We ran r²SCAN's bands fitted to HSE06's (with spin-orbit coupling) on CuCd2AlS4 in I-4 and found that its band gap of the bands used, in HSE06 with spin-orbit coupling is 2.20 eV.
When half-Heusler TiPdSn in F-43m is calculated with r²SCAN, the electronic permittivity by r2SCAN is 21.50.
We ran Boltzmann equation in PBEsol on Ag2MgSiTeS3 in Cm (temperature: 300) and found that its mean lattice thermal conductivity at 300 K by the Boltzmann equation in PBEsol is 0.70 W/(m K), its lattice thermal conductivity in its worst direction at 300 K by the Boltzmann equation in PBEsol is 0.51 W/(m K), its ratio of the best direction's lattice thermal conductivity to the worst's at 300 K by the Boltzmann equation in PBEsol is 1.98, its mean width of the phonons, as a share of their frequency, at 300 K by the Boltzmann equation in PBEsol is 7.46 % and its share of the lattice thermal conductivity that is tunnelling between modes at 300 K by the Boltzmann equation in PBEsol is 22.66 %.
We ran a fit to the RPA's screening (on r²SCAN's bands) on indium orthovanadate in Cmcm and found that its inverse range of the screening is 1.36 Å⁻¹.
We ran r²SCAN+rVV10 on a (110) slab of chalcopyrite silver thioaluminate in I-42d and found that its surface energy is 0.70 J/m².
We ran r²SCAN+DMFT at 600 K with a fixed double counting on CrB-type YCo in Cmcm and found that its daylight transmittance of a metal's 10 nm film by DMFT is 23 %, its paramagnet's gap in DMFT's optics is 0.0 eV, its weight of the conductivity under 0.5 eV by DMFT, as a share of the bands' is 102 %, its absorption coefficient at 5000 nm by DMFT is 20.7 per μm, its reflectance at 5000 nm by DMFT is 78 % and its solar absorptance of a flat surface by DMFT is 39.3 %.
We ran Boltzmann equation in r²SCAN+rVV10 on tetradymite-type Sb2Te2Se in R-3m and found that its share of the lattice thermal conductivity that is tunnelling between modes at 300 K by the Boltzmann equation in r2SCAN is 8.47 %, its ratio of the best direction's lattice thermal conductivity to the worst's at 300 K by the Boltzmann equation in r2SCAN is 3.73, its lattice thermal conductivity in its worst direction at 300 K by the Boltzmann equation in r2SCAN is 0.68 W/(m K), its mean width of the phonons, as a share of their frequency, at 300 K by the Boltzmann equation in r2SCAN is 3.39 % and its mean lattice thermal conductivity at 300 K by the Boltzmann equation in r2SCAN is 1.92 W/(m K).
When wolframite-type scandium orthotantalate is calculated with r²SCAN, the calculated Kane energy of the transition across the least direct gap is 0.33 eV.
When KIrSe2 in P-3m1 is calculated with r²SCAN, the density is 6.97 g/cm³, the energy above competing phases is -17 meV/atom and the cohesive energy is 4.03 eV/atom.
When a (110) slab of chalcopyrite copper aluminium disulphide in I-42d is calculated with r²SCAN, the ionization potential is 5.65 eV.
When Na3Co2AlO6 (sodium cobalt aluminum oxide) in C2/m is calculated with r²SCAN+U, the electronic permittivity is 4.10, the lowest optical vibration at Γ is 205 cm⁻¹, the highest vibration at Γ, with the longitudinal shift is 700 cm⁻¹, the lowest polar vibration is 205 cm⁻¹ and the static birefringence is 0.695.
When C4N4Te in P212121 is calculated with HSE06 with spin-orbit coupling, the calculated band gap is 2.65 eV.
We ran r²SCAN on a (310) slab of LaAg8Al4 intermetallic in I4/mmm and found that its work function is 4.16 eV.
We ran r²SCAN with the coupling to phonons on PaCu2In in Fm-3m and found that its Sommerfeld coefficient γ in r2SCAN is 7.57 mJ/(mol K²).
We ran HSE06+TS on 1T-hafnium(IV) selenide (scheme: MBD-FI, parts: layers) and found that its exfoliation energy in HSE06+TS is 26.0 meV/Å².
When Co3CuN (cobalt copper nitride) in Pm-3m is calculated with revTPSS, the energy of formation is 0.08 eV per atom.
We ran r²SCAN+U on MgHfBr6 (magnesium hafnium bromide) in R3 and found that its calculated band gap is 3.72 eV.
When Ag7Au2 in P-31m is calculated with r²SCAN, the energy of formation is -0.04 eV per atom.
In the lab, Cu2ZnSiS4 (α, orthorhombic) shows a band gap of 3.04 eV. When stannite-type CZSiS is calculated with HSE, the calculated band gap is 2.55 eV.
We ran HSE06+D3 on copper(II) monofluorophosphate in P-1 and found that its calculated least direct gap is 3.93 eV, its density is 3.47 g/cm³ and its energy above competing phases is 0 meV/atom.
We ran r²SCAN on NaPd3Si2 (sodium palladium silicide) in Imm2 and found that its calculated band gap is 0.00 eV.
We ran r²SCAN on Sc3InS6 in I41/amd and found that its net moment is 0.00 μB per atom.
We ran r²SCAN, of the electrons alone, at long wavelengths on scheelite-type silver pertechnetate in I41/a and found that its birefringence is 0.042 and its refractive index is 2.263.
When Ca2NdTaO6 in P21 is calculated with a fit to the RPA's screening (on r²SCAN's bands), the inverse range of the screening is 1.41 Å⁻¹.